Calculated properties

Compound, Symmetry, Functional, Remark, Result
rhombohedral Mg2SeBr2, "R-3m, #166", r²SCAN+rVV10 shifted to the HSE06 gap, -, refractive index at long wavelengths 2.05; electronic permittivity 4.20; refractive index at 589 nm 2.11; birefringence at long wavelengths 0.037; birefringence at 589 nm 0.047; Abbe number 25
triclinic V2O3, "P1, #1", r²SCAN+U shifted to the HSE06 gap, -, refractive index at long wavelengths 2.35; electronic permittivity 5.52; refractive index at 589 nm 2.54; birefringence at long wavelengths 0.216; birefringence at 589 nm 0.257; onset of direct absorption at 1 per μm 2.54 eV
cubic Cs2NaNdF6, "Fm-3m, #225", r²SCAN shifted to the HSE06 gap, 4f levels left out, refractive index at long wavelengths 1.50; electronic permittivity 2.26; refractive index at 589 nm 1.51; Abbe number 83; onset of direct absorption at 1 per μm 9.00 eV; theoretical onset above band gap 0.03 eV
monoclinic RbCu(SeO4)2, "C2/m, #12", r²SCAN shifted to the HSE06 gap, -, refractive index at long wavelengths 1.98; electronic permittivity 3.91; refractive index at 589 nm 2.26; birefringence at long wavelengths 0.421; birefringence at 589 nm 0.788; onset of direct absorption at 1 per μm 2.30 eV